First-principles data

Formula	Case	Method	Remark	Result
hydroxylated α-Al2O3(0001) surface with 15.3 bridging OH groups per nm²	band of the bend of CH bonded to two C and Ru (the 4th highest in wavenumber of 5 such; 2 modes per cell) at the reacting site after the step O-H* + RuCp2 → O-Ru(C5H5)* + CpH, slab model with a cell area of 1.4 nm²	DFT (PBEsol)	not checked against measurements; the product may have lower forms	absolute IR intensity A per cell (E-field perpendicular to the surface) 3.9 km/mol
NiF2(110)	reaction Ni* + F* + SiI4(g) → NiI* + SiFI3(g) at a top Ni atom (originally bonded to 5 F), 1.20 nm² cell	HSE06-D3(BJ)//r²SCAN+rVV10	not checked against measurements	ligand-uptake reaction energy -0.86 eV